crystal & space group & system & theory & result \\
\hline
orthorhombic caesium dihydrogen arsenate & - & chlorine on the oxygen site (site 1 of 2), on 1 of 16 sublattice sites & r2SCAN & net spin magnetisation per cell 1 μ_B; largest atomic spin magnetic moment 0.177 μ_B \\
Ba2MgAu3Zn4 & P-4m2 & neutral Au vacancy (4-fold site), 30-atom cell & HSE06 & electronic DOS in a window of about ±0.4 eV centered on the Fermi energy 0.481 states/eV per atom \\
ordered CsNa$_{0.5}$Li$_{0.5}$Te$_{0.75}$Se$_{0.25}$ & Fmm2 & - & PBEsol & average volume per atom 35 Å^3/atom \\
Ga$_{8}$Al$_{3}$ & C2/m & neutral aluminum monovacancy (next to 1 Al and 11 Ga), cell size N$_{atoms}$ = 44 & HSE06 & electronic DOS in a window of about ±0.4 eV centered on the Fermi energy 0.334 states/eV per atom \\